Calculated properties

Within r²SCAN+SOC, the (010) surface of Cu2I3 (space group Cc) (thickness t = 12.3 Å) (remark: doubtful: it includes the strain energy of another functional's geometry) is found to have a surface energy of 0.1 J/m2. LaPt3Al2 (space group P6/mmm) was studied in r²SCAN+SOC, where its density of states within about 0.4 eV of the Fermi level equals 0.348 states/eV per atom. The neutral point defect V_{As} (site 5 of 6) in ordered Ga0.375Al0.625As (space group Pmm2) (64 atoms per supercell, pure elements as reference) was studied in PET-OMAD-S (machine-learned potential), where its defect formation energy equals 3.2 eV. The (010) surface of Sc2VC2 (space group C2/c) (thickness t = 4.8 Å) was studied in PBEsol, where its density of states within about 0.2 eV of the Fermi level equals 0.919 states/eV per atom.